First-principles data

Within RPBE//r²SCAN+rVV10, a neutral Mg atom on Ga's site in GaN(0001)-2×2, N adatom structure, H-covered (1.05 nm² cell) (remark: r2SCAN+rVV10 missed its lab check; includes a rearrangement of the surface; other bonds change too; the polar slab has an unscreened field) is found to have a segregation energy from the fifth atomic layer to the top atomic layer (a covered site) (negative if favourable) of 0.15 eV. A neutral Ge atom on Ga's site in H-precovered GaN(0001) (H on three top atoms in four, 1.05 nm² cell) was studied in r²SCAN+rVV10 (remark: this method missed its lab check; the polar slab has an unscreened field; the reference has a trapped carrier, so it depends on that one's depth), where its segregation energy from the fifth atomic layer to the top atomic layer (a covered site) (negative if favourable) equals -0.92 eV, its segregation energy from the fifth atomic layer to the top atomic layer (a threefold site) (negative if favourable) equals -1.04 eV and its segregation energy from the fifth to the third atomic layer (negative if favorable) equals -0.44 eV.